First-principles data

* monoclinic HfO$_2$, Ba$_\text{Hf}$–F$_\text{O}$ pair, oxygen site having 3 hafnium neighbours, mean distance 2.08 Å, excess of spin-up over spin-down worth 1 μB at charge +2 and 0 μB at charge +1: DFT-HSE06 (remark: from an extrapolated curve; such barriers missed their lab check, and real ones can be far lower) classical capture barrier from the configuration-coordinate curves (electron capture at charge +2) 1.84 eV